According to DFT (PBEsol), a sheet of WMoSe4 (+3% biaxial strain in its plane) has an elastic strain energy of 23.65 meV per atom and an average in-plane stress (tensile positive) of 3.932 N/m.

At the revPBE level, 3R-copper indium oxide (ε_biax = -1% in the (0001) plane) shows an elastic strain energy of 1.497 meV per atom and an average in-plane stress (tensile positive) of -1.651 GPa.

At the MACE-MPA-0 (machine-learned potential) level, Rb₈SnGeS₈ (F4̄3m) (+0.5% axial strain in the [001] direction) shows an elastic strain energy of 0.049 meV per atom and a tension-positive uniaxial stress of 0.086 GPa.

According to PET-OMAD-S (machine-learned potential), Sr₂NbTiO₆ (P4/mmm) (-2% axial strain in the [001] direction) has an elastic strain energy of 5.286 meV per atom and a tension-positive uniaxial stress of -6.928 GPa.

According to CHGNet 0.3.0+D3(BJ) (machine-learned potential), Cd₂SeSO₈ (Amm2) (ε_biax = +0.8% in the (001) plane) has an elastic strain energy of 0.641 meV per atom and an average in-plane stress (tensile positive) of 0.909 GPa.

At the MEAM (force field) level, MnCoFe2 (C2/m) (+1.12% shear strain between [100] and [010]) shows an elastic strain energy of 0.514 meV per atom and a τ_shear of 1.107 GPa.

According to PET-OMAD-S+D3(BJ) (machine-learned potential), GeO2 (Pccn) (+1.5% biaxial strain in the (001) plane) has an elastic strain energy of 2.577 meV per atom and an average in-plane stress (tensile positive) of 1.824 GPa.

At the GFN1-xTB (tight binding) level, fluorite-type CoSi2 (Fm-3m) (+3% biaxial strain in the (001) plane, other dimensions held) shows an elastic strain energy of 25.95 meV per atom and an average in-plane stress (tensile positive) of 9.066 GPa.

At the PET-OMAD-S (machine-learned potential) level, Hf2TiNbN4 (Pmn21) (-2% biaxial strain in the (001) plane) shows an elastic strain energy of 14.68 meV per atom and an average in-plane stress (tensile positive) of -11.39 GPa.

At the CHGNet 0.3.0 (machine-learned potential) level, TaV₂MoO₆ (R3) (+0.5% axial strain in the [0001] direction) (remark: doubtful: it relaxed to a cell whose proportions differ from the given one's by over 8%) shows an elastic strain energy of 0.078 meV per atom and a tension-positive uniaxial stress of 0.346 GPa.

According to DFT (PBEsol), GeSi3 (R3m) (-2.4% uniaxial strain along [0001]) has an elastic strain energy of 6.478 meV per atom and a tension-positive uniaxial stress of -4.134 GPa.

According to optB88-vdW, HgZnSn₂O₆ (R3) (ε_biax = +1.2% in the (0001) plane) has an elastic strain energy of 3.492 meV per atom and an average in-plane stress (tensile positive) of 3.396 GPa.

According to SevenNet-l3i5 (machine-learned potential), beryllium carbide (Fm3̄m) (ε_biax = +0.8% in the (110) plane) has an elastic strain energy of 1.409 meV per atom and an average in-plane stress (tensile positive) of 4.164 GPa.

At the MACE-MPA-0 (machine-learned potential) level, tetragonal dimolybdenum boride (I4/mcm) (ε_biax = +2% in the (001) plane) shows an elastic strain energy of 14.43 meV per atom and an average in-plane stress (tensile positive) of 9.341 GPa.

According to PET-OMat-S (machine-learned potential), NbW₂Ta (P2/m) (ε_biax = -1.6% in the (001) plane) has an elastic strain energy of 7.413 meV per atom and an average in-plane stress (tensile positive) of -4.481 GPa.

At the DFT (r2SCAN) level, MgCdSe2 (R3m) (-1% biaxial strain in the (10-10) plane) shows an elastic strain energy of 1.233 meV per atom and an average in-plane stress (tensile positive) of -0.719 GPa.

At the MACE-MPA-0 (machine-learned potential) level, Hf5C2N3 (C2/m) (-4.5% biaxial strain in the (001) plane, other dimensions held) shows an elastic strain energy of 122.4 meV per atom and an average in-plane stress (tensile positive) of -41.67 GPa.

According to DFT (PBEsol), MgTiGeO₅ (Amm2) (ε_biax = -1.2% in the (010) plane) has an elastic strain energy of 2.663 meV per atom and an average in-plane stress (tensile positive) of -3.256 GPa.

At the DFT (LDA) level, zirconium titanate (Cmmm) (ε_biax = -1.6% in the (100) plane) shows an elastic strain energy of 10.58 meV per atom and an average in-plane stress (tensile positive) of -9.635 GPa.

At the MEAM (force field) level, MgAl₂ (Fd3̄m) (ε_biax = +0.75% in the (001) plane) shows an elastic strain energy of 0.544 meV per atom and an average in-plane stress (tensile positive) of 0.607 GPa.

At the DFT (LDA) level, SnGeO₂ (P4/nmm) (ε_biax = +3% in the (001) plane) shows an elastic strain energy of 18.00 meV per atom and an average in-plane stress (tensile positive) of 6.078 GPa.

According to DFT (PBEsol), BaFCl (P4/nmm) (+2.25% biaxial (001) strain at constant perpendicular cell length) (remark: doubtful) has an elastic strain energy of 6.038 meV per atom.

According to PET-OMAD-S (machine-learned potential), a free-standing 2D crystal of PbZrBr₆ (isotropic in-plane strain of +1.5%) has an elastic strain energy of 1.240 meV per atom and an average in-plane stress (tensile positive) of 0.219 N/m.

According to MACE-MPA-0 (machine-learned potential), MnFe₂Co₄Ni₅ (Pmm2) (+1.6% biaxial (001) strain at constant perpendicular cell length) has an elastic strain energy of 6.395 meV per atom and an average in-plane stress (tensile positive) of 5.508 GPa.

According to MACE-MPA-0 (machine-learned potential), zinc-blende aluminum phosphide (F4̄3m) (ε_biax = -0.8% in the (110) plane) has an elastic strain energy of 1.519 meV per atom and an average in-plane stress (tensile positive) of -1.478 GPa.

According to MACE-MPA-0 (machine-learned potential), Mg₃ZnO₄ (R3m) (ε_biax = +1% in the (0001) plane) has an elastic strain energy of 2.128 meV per atom and an average in-plane stress (tensile positive) of 3.397 GPa.

At the DFT (PBEsol) level, Ge₃Si (P6₃mc) ([0001]–[11̄00] shear strain: +3%) shows an elastic strain energy of 2.657 meV per atom and a τ_shear of 1.294 GPa.

According to PBE+D3(BJ), Nb₂WMoS₈ (Pmm2) (+3% axial strain in the [100] direction) has an elastic strain energy of 9.232 meV per atom and a tension-positive uniaxial stress of 5.311 GPa.

According to PET-MAD-S 1.6 (machine-learned potential), GeSiN2O (Cm) (-1.5% biaxial strain in the (100) plane) has an elastic strain energy of 5.653 meV per atom and an average in-plane stress (tensile positive) of -4.763 GPa.

At the PET-OMat-S (machine-learned potential) level, Fe₂CoNi (P4/mmm) (ε_biax = +1% in the (001) plane) shows an elastic strain energy of 1.554 meV per atom and an average in-plane stress (tensile positive) of 2.233 GPa.

According to GFN1-xTB (tight binding), CoNi₃GeSi₃ (Pm) (ε_biax = +2% in the (010) plane) (remark: doubtful: it relaxed to a cell whose proportions differ from the given one's by over 8%) has an elastic strain energy of 3.842 meV per atom and an average in-plane stress (tensile positive) of 2.310 GPa.

According to SevenNet-l3i5 (machine-learned potential), Ni₃Au (R3̄m) ([11̄00]–[112̄0] shear strain: +1.5%) has an elastic strain energy of 0.549 meV per atom and a τ_shear of 0.892 GPa.